Computed values

scalar-relativistic r²SCAN run on free pair of neutral nitrogen and tin atoms, head-on approach along the lowest potential curve found, at the stated c.m. energy (remark: not checked against measurements) finished: distance of closest approach r0 at E = 1 eV = 1.503 Å, distance of closest approach r0 at E = 3 eV = 1.443 Å, distance of closest approach r0 at E = 10 eV = 1.313 Å, distance of closest approach r0 at E = 30 eV = 1.132 Å, distance of closest approach r0 at E = 100 eV = 0.881 Å, distance of closest approach r0 at E = 300 eV = 0.658 Å
DFT-r2SCAN run on amorphous In-Ga-Zn oxide (In:Ga:Zn = 1:1:2), O atom (bonded to 1 In and 2 Zn; 2.42 Å from the defect) at an O vacancy holding one H (charge -1; as H on metal; the missing O was bonded to 2 In and 2 Zn; nearest metals Zn at 1.6 Å, In at 1.9 Å, Zn at 2.3 Å, In at 2.8 Å and Zn at 3.5 Å) (remark: not checked against measurements; a learned potential made the glass; metals trap two of the electrons, and in HSE06 such forms are almost never as stable as charge +1; without the cell's charged background, about 0.2 eV higher per unit of positive charge; with the core hole its sign may differ) finished: initial-state O 1s core-level binding energy shift relative to the O average in the defect-free film = -0.34 eV, initial-state O 1s core-level shift (CLS) from the same atom's binding energy in the pristine structure = -0.13 eV
DFT-r2SCAN run on the Σ99 (557)[1-10] symmetric tilt grain boundary in diamond-cubic Si (remark: from thin grains and few k-points, so it can be tenths of an eV off; a lower structure may exist; the cell has a built-in field; may depend on the cell's size) finished: topmost occupied level with respect to the bulk VBM = -0.14 eV, lowest unoccupied state energy referenced to the bulk conduction-band minimum = 0.03 eV
DD-PBE0 on HSE06 geometries run on N₂OSi₂ (Cmc2₁), aluminum incorporated on the silicon sublattice, charge 0, spin 1/2, about C1 symmetry, nucleus: Al with 1 O at 1.69 Å and 3 N at 1.80 to 1.93 Å, part of the defect, 1.93 Å from the atom with the most spin finished: e²qQ/h of ²⁷Al = 13.6 MHz, ∫(ρ↑ − ρ↓) dV over the atom's Voronoi cell = -0.004 electrons
DFT-r2SCAN run on calcium fluoride (CaF₂) (Fm3̄m), fluorite, sheared on the (111) plane in the [112̄] direction, all other stresses relaxed to zero finished: ΔV/V0 at shear strain γ = 1.4% = 0.0 %, ΔV/V0 at shear strain γ = 3.5% = 0.0 %, ΔV/V0 at shear strain γ = 7% = 0.2 %, ΔV/V0 at shear strain γ = 10.5% = 0.4 %, ΔV/V0 at shear strain γ = 14% = 0.8 %
r²SCAN-D4//ωB97X-D3(BJ) run on reaction TiI₄(g) + Si₂H₆(g) → Ti(SiH₃)I₃(g) + SiH₃I(g) (remark: not checked against measurements) finished: enthalpy change from reactants to products at 298 K = 94.5 kJ/mol
ωB97M-V//r²SCAN+rVV10 run on amorphous ZrF4, reaction Zr* + 4 F* → Zr vacancy + ZrF4(g) at a top Zr atom (originally bonded to 6 F), 1.39 nm² cell (remark: not checked against measurements; one site of one small amorphous model) finished: energy cost of releasing the etch product from the surface into the gas phase = 2.97 eV
harmonic transition-state theory on optB88-vdW//rev-vdW-DF2 run on elementary step HCOOH* + O* → HCOO* + OH* on Ru(101̄1) (remark: the same calculation in rev-vdW-DF2 missed its lab check on barriers) finished: log10 k_fwd (s⁻¹ per site, unit coverages) at 200 °C = 13.0, log10 k_fwd (s⁻¹ per site, unit coverages) at 300 °C = 13.1, log10 k_fwd (s⁻¹ per site, unit coverages) at 400 °C = 13.1, log₁₀(k_−1/s⁻¹), reverse step, per site with θ = 1 for each reacting adsorbate, T = 300 °C = 7.5
B2GP-PLYP-D3(BJ)//ωB97X-D3(BJ) run on gaseous As(iPr)Cl2, name: dichloro(isopropyl)arsine (remark: not checked against measurements) finished: adiabatic ionisation energy = 8.99 eV, EA (adiabatic) = 1.40 eV, negative-ion vertical detachment energy = 3.30 eV
r²SCAN on HSE06 geometries run on beta-Si3N4 (P63/m), C on Si's site next to a vacancy of Si, charge 0, spin 1, about C1 symmetry, nucleus: N with 1 N at 1.37 Å and 2 Si at 1.84 to 1.85 Å, 3.12 Å from the atom with the most spin (remark: the ground state is unsure; in a test radical the isotropic part was over 25% off the all-electron value) finished: isotropic ¹⁴N hfcc = 23.2 MHz, dipolar hyperfine coupling T of ¹⁴N (A∥ = A_iso + 2T) = 12.7 MHz
r²SCAN+rVV10 run on hydroxylated α-Al2O3(0001), with 15.3 bridging OH per nm², band of the O-H stretch of OH bonded to two Al (the lower in wavenumber of 2 such; 7 modes per cell), 1.4 nm² cell (remark: not checked against measurements) finished: infrared intensity I⊥ (per cell, field perpendicular to the surface plane) = 49 km/mol
DFT-PBEsol run on tetragonal (P42/nmc) ZrO2 with Pb on 9.38% of the cation sites and compensating vacancies on 4.69% of the O sites, stress-free, one quasi-random Zr29Pb3O61 cell (remark: the same calculation in r2SCAN+rVV10 missed its lab check; the tetragonal cell is distorted, and is tetragonal only on average) finished: direction-averaged clamped-strain static permittivity = 32.7, smallest principal value of εr^S (static) = 27.7, intermediate principal static κ at fixed strain = 33.1, highest principal static relative permittivity at constant strain = 37.3